PBEsol ΔSCF on r2SCAN+rVV10 geometries run on α-cristobalite SiO2(101) with 2.4 OSiMe3 and 2.4 OH per nm², O atom (in Cl2OS; bonded to S, and to Si of the surface) of reacted SOCl2 (turned into CH3Cl2OS (with CH3 from the slab, on Si)), coverage 0.61 per nm² (remark: its lab check passed, but had no case like this; one of several forms of this termination; other products may be lower) finished: O 1s core-level binding energy (CLBE, from the surface's pre-adsorption vacuum level, aligned to one measured peak) = 536.61 eV, O 1s binding energy shift relative to the substrate peak = -0.62 eV
PBEsol ΔSCF on r2SCAN+rVV10 geometries run on bare m-HfO₂(-111) surface, O atom (bonded to C and Si) of intact adsorbed Si(OEt)4, coverage 0.76 × 10¹⁴ cm⁻² (remark: its lab check passed, but had no case like this) finished: O 1s core-level binding energy (CLBE, from the surface's pre-adsorption vacuum level, aligned to one measured peak) = 537.45 eV, O 1s binding energy shift relative to the substrate peak = 1.80 eV